DFT results

ordered Cs<sub>0.5</sub>Na<sub>1.5</sub>S (space group P-4m2)
functional: optB88-vdW
average electron effective mass: 0.31 m₀